Simulation summary

| compound | case | theory | remark | result |
|---|---|---|---|---|
| bare Cu(111) | Cl atom (bonded to Ta, and to Cu of the surface; one of 4 alike) of intact adsorbed TaCl5, coverage 1.14 per nm² | PBEsol ΔSCF on r²SCAN+rVV10 geometries | its lab check passed, but had no case like this | binding energy of the Cl 2p3/2 photoemission line (zero at the Fermi level, calibrated using one measured line) 198.76 eV |
| pristine Rh(111) | Cl atom (bonded to 3 Rh of the surface; one of 4 alike) of reacted GeCl4 (split into Ge (on Rh) and 4 × Cl (on Rh)), surface coverage 1.01 nm⁻² | RPBE ΔSCF on r²SCAN+rVV10 geometries | its lab check passed, but had no case like this; other products may be lower | binding energy of the Cl 2p3/2 photoemission line (zero at the Fermi level, calibrated using one measured line) 198.67 eV |
| Ru(0001), with a quarter layer of O in hcp hollows (2×2) | Cl atom (bonded to B) of intact adsorbed BCl3, coverage 0.99 per nm² | RPBE ΔSCF on r²SCAN+rVV10 geometries | its lab check passed, but had no case like this; at best metastable, as a reacted form is lower | binding energy of the Cl 2p3/2 photoemission line (zero at the Fermi level, calibrated using one measured line) 198.76 eV |
| bare Al(111) | Cl atom (bonded to Al of the surface) of reacted HCl (split into Cl (on Al) and H (on Al)), coverage 0.91 per nm² | r²SCAN ΔSCF on r²SCAN+rVV10 geometries | its lab check passed, but had no case like this; other products may be lower | binding energy of the Cl 2p3/2 photoemission line (zero at the Fermi level, calibrated using one measured line) 198.08 eV |
| pristine Ir(111) | Cl atom (bonded to 3 Ir of the surface) of the adsorbed product of the step BCl3 → BCl2* + Cl*, surface coverage 0.98 nm⁻² | PBEsol ΔSCF on r²SCAN+rVV10 geometries | its lab check passed, but had no case like this; the product may have lower forms | binding energy of the Cl 2p3/2 photoemission line (zero at the Fermi level, calibrated using one measured line) 198.89 eV |
| bare amorphous InGaZnO4 | Cl atom (bonded to Ta, and to Zn of the surface) of intact adsorbed TaCl5, coverage 0.86 per nm² | PBEsol ΔSCF on r²SCAN+rVV10 geometries | its lab check passed, but had no case like this; one small patch, and a learned potential made the glass; partly dissociated, with a bond stretched by over 18%; a bond of the surface opens | Cl 2p3/2 BE (vs. E$_{vac}$ of the adsorbate-free surface, one-point calibration to experiment) 204.95 eV |
| α-quartz SiO2(10-10) with 7.6 vicinal silanols per nm² | Cl atom (in Cl3Hf; bonded to Hf; accepting an H bond from O; one of 3 alike) of the adsorbed product of the step O-H* + HfCl4 → O-HfCl3* + HCl, coverage 0.76 per nm² | r²SCAN ΔSCF on r²SCAN+rVV10 geometries | its lab check passed, but had no case like this; the product may have lower forms | Cl 2p3/2 BE (vs. E$_{vac}$ of the adsorbate-free surface, one-point calibration to experiment) 204.52 eV |
| amorphous Al2O3 with 7.2 OH per nm² | Cl atom (no bond to the surface; accepting 2 H bonds from O) of reacted Si(nPr)Cl3 (split into C3H7Cl2Si (on O) and Cl (with no bond to the surface)), coverage 0.90 per nm² | PBEsol ΔSCF on r²SCAN+rVV10 geometries | its lab check passed, but had no case like this; one small patch, and a learned potential made the glass; the surface is metastable, as it has a lower form; other products may be lower | Cl 2p3/2 BE (vs. E$_{vac}$ of the adsorbate-free surface, one-point calibration to experiment) 202.97 eV |